Compound, Space group, Functional, Net moment [μB per atom]
RhCoAl2, P4/mmm, DFT (PBEsol), 0.03